{"formula": "CsRb₅Cl₂Br₄", "sg": "C2/m, No. 12", "xc": "LDA", "remark": "doubtful: it includes the strain energy of another functional's geometry", "energy of mixing from Cs3ClBr2 and Rb3ClBr2 in the Immm structure [meV/atom]": 2.299}
{"formula": "Cs₅RbCl₂Br₄", "sg": "C2/m, No. 12", "xc": "r2SCAN+D3(BJ)", "energy of mixing from Cs3ClBr2 and Rb3ClBr2 in the Immm structure [meV/atom]": 3.952}